According to r2SCAN, a neutral Si-on-Sn antisite (site 2 of 2) in GeSi2C2Sn (#156) (36-atom supercell) has an average outward relaxation of the first-neighbor shell around the defect of -0.225 angstrom and a maximum atomic displacement in the host lattice of 0.239 angstrom. According to r2SCAN, a neutral F vacancy in wurtzite H4NF (36-atom supercell) has an average outward relaxation of the first-neighbor shell around the defect of 0.035 angstrom and a maximum atomic displacement in the host lattice of 0.043 angstrom. At the PBEsol level, a neutral Pb-on-Te antisite in CdPbTe2 (#166) (28-atom supercell) shows an average outward relaxation of the first-neighbor shell around the defect of 0.015 angstrom and a maximum atomic displacement in the host lattice of 0.148 angstrom. At the r2SCAN level, a neutral N vacancy (next to 6 Zr) in Zr2HfCN2 (#156) (24-atom supercell) shows an average outward relaxation of the first-neighbor shell around the defect of 0.047 angstrom and a maximum atomic displacement in the host lattice of 0.048 angstrom. At the PBEsol level, a neutral C vacancy in AlWZrC (#187) (32-atom supercell) shows an average outward relaxation of the first-neighbor shell around the defect of 0.018 angstrom and a maximum atomic displacement in the host lattice of 0.057 angstrom. According to LDA, a neutral Pd vacancy in PdCoTe4 (#10) (24-atom supercell) has an average outward relaxation of the first-neighbor shell around the defect of -0.022 angstrom and a maximum atomic displacement in the host lattice of 0.161 angstrom. At the PBEsol level, a neutral Zr vacancy (site 1 of 2) in CrZr4N5 (#71) (30-atom supercell) shows an average outward relaxation of the first-neighbor shell around the defect of 0.084 angstrom and a maximum atomic displacement in the host lattice of 0.101 angstrom. According to PBEsol, a neutral Ge vacancy (site 2 of 2) in Pt4Ti4Ge3Si (#38) (24-atom supercell) has an average outward relaxation of the first-neighbor shell around the defect of 0.030 angstrom and a maximum atomic displacement in the host lattice of 0.043 angstrom. At the PBE level, a neutral Ge vacancy (site 2 of 2) in SnGe2Si3N8 (#6) (28-atom supercell) shows an average outward relaxation of the first-neighbor shell around the defect of 0.017 angstrom and a maximum atomic displacement in the host lattice of 0.867 angstrom. At the r2SCAN level, a neutral Ta vacancy in TaZnNa2O4 (#187) (32-atom supercell) shows an average outward relaxation of the first-neighbor shell around the defect of 0.674 angstrom and a maximum atomic displacement in the host lattice of 1.399 angstrom. According to PBE+D3(BJ), a neutral Te-on-Bi antisite (site 3 of 4) in Bi4Sb2Te5Se (#156) (36-atom supercell) has an average outward relaxation of the first-neighbor shell around the defect of -0.020 angstrom and a maximum atomic displacement in the host lattice of 0.067 angstrom. According to PBE, a neutral Te-on-Sb antisite (site 3 of 4) in Sb4Se3Te3 (#1) (30-atom supercell) has an average outward relaxation of the first-neighbor shell around the defect of 0.026 angstrom and a maximum atomic displacement in the host lattice of 0.195 angstrom. According to PBEsol, a neutral Ca-on-Zn antisite in ZnIrHfCa (#216) (32-atom supercell) has an average outward relaxation of the first-neighbor shell around the defect of 0.088 angstrom and a maximum atomic displacement in the host lattice of 0.115 angstrom. According to PBEsol, a neutral Te vacancy (next to 4 Hg) in MgHg2Te3 (#156) (24-atom supercell) has an average outward relaxation of the first-neighbor shell around the defect of -0.565 angstrom and a maximum atomic displacement in the host lattice of 3.715 angstrom. According to PBEsol, a neutral Mg-on-Co antisite in CoMgGeO4 (#74) (28-atom supercell) has an average outward relaxation of the first-neighbor shell around the defect of 0.013 angstrom and a maximum atomic displacement in the host lattice of 0.016 angstrom. At the PBEsol level, a neutral Si-on-W antisite (next to 10 Si) in MoW2Ge2Si4 (#8) (27-atom supercell) shows an average outward relaxation of the first-neighbor shell around the defect of 0.028 angstrom and a maximum atomic displacement in the host lattice of 0.100 angstrom. At the r2SCAN level, a neutral Pb-on-S antisite (next to 3 Pb) in Zn2Pb6S3Se5 (#6) (32-atom supercell) shows an average outward relaxation of the first-neighbor shell around the defect of 0.138 angstrom and a maximum atomic displacement in the host lattice of 0.249 angstrom. According to PBEsol, a neutral C vacancy in Si4GeC3 (#215) (32-atom supercell) has an average outward relaxation of the first-neighbor shell around the defect of 0.081 angstrom and a maximum atomic displacement in the host lattice of 0.425 angstrom. According to r2SCAN, a neutral N vacancy (next to 1 In, 4 Sc and 1 Y) in InScYN3 (#107) (30-atom supercell) has an average outward relaxation of the first-neighbor shell around the defect of 0.057 angstrom and a maximum atomic displacement in the host lattice of 0.455 angstrom. At the PBE level, a neutral N vacancy in RuTaN (#129) (24-atom supercell) shows an average outward relaxation of the first-neighbor shell around the defect of -0.060 angstrom and a maximum atomic displacement in the host lattice of 0.198 angstrom. According to PBEsol, a neutral C vacancy in YC6 (P63/mmc) (42-atom cell) has an average outward relaxation of the first-neighbor shell around the defect of 0.055 angstrom and a maximum atomic displacement in the host lattice of 1.017 angstrom. At the PBE level, a neutral Ag vacancy in Ta2AgLiO6 (#146) (40-atom supercell) shows an average outward relaxation of the first-neighbor shell around the defect of -0.014 angstrom and a maximum atomic displacement in the host lattice of 0.112 angstrom. According to PBEsol, a neutral Au vacancy in AuLi3 (#225) (32-atom supercell) has an average outward relaxation of the first-neighbor shell around the defect of -0.030 angstrom and a maximum atomic displacement in the host lattice of 0.190 angstrom. According to PBE, a neutral In vacancy (next to 3 As and 1 P) in Ga2In3PAs4 (#8) (30-atom supercell) has an average outward relaxation of the first-neighbor shell around the defect of -0.349 angstrom and a maximum atomic displacement in the host lattice of 0.413 angstrom. At the PBE+D3(BJ) level, a neutral Se-on-W antisite (next to 6 S) in MoWS2Se2 (#156) (36-atom supercell) shows an average outward relaxation of the first-neighbor shell around the defect of 0.119 angstrom and a maximum atomic displacement in the host lattice of 0.170 angstrom. According to PBEsol, a neutral W vacancy in TaWSi4 (Cmmm) (36-atom cell) has an average outward relaxation of the first-neighbor shell around the defect of -0.059 angstrom and a maximum atomic displacement in the host lattice of 0.084 angstrom. At the PBEsol level, a neutral Hf-on-Zr antisite in Hf3ZrN4 (Pm-3m) (32-atom cell) shows an average outward relaxation of the first-neighbor shell around the defect of -0.030 angstrom and a maximum atomic displacement in the host lattice of 0.030 angstrom. According to LDA, a neutral Se vacancy in Pb4SeTe3 (#166) (32-atom supercell) has an average outward relaxation of the first-neighbor shell around the defect of -0.082 angstrom and a maximum atomic displacement in the host lattice of 0.097 angstrom. At the PBE+D3(BJ) level, a neutral Se-on-Pt antisite in 1T-platinum diselenide (27-atom supercell) shows an average outward relaxation of the first-neighbor shell around the defect of 0.137 angstrom and a maximum atomic displacement in the host lattice of 0.138 angstrom. According to r2SCAN, a neutral Hf-on-Ta antisite in HfTaNb2C4 (P4mm) (32-atom cell) has an average outward relaxation of the first-neighbor shell around the defect of 0.034 angstrom and a maximum atomic displacement in the host lattice of 0.045 angstrom. According to LDA, a neutral N vacancy (site 1 of 6) in Al2InN3 (#8) (36-atom supercell) has an average outward relaxation of the first-neighbor shell around the defect of 0.065 angstrom and a maximum atomic displacement in the host lattice of 0.602 angstrom. According to r²SCAN+D3(BJ), a neutral Se-on-Mo antisite (site 1 of 4) in Mo4Se3S5 (Cm) (24-atom cell) has an average outward relaxation of the first-neighbor shell around the defect of 0.092 angstrom and a maximum atomic displacement in the host lattice of 0.200 angstrom.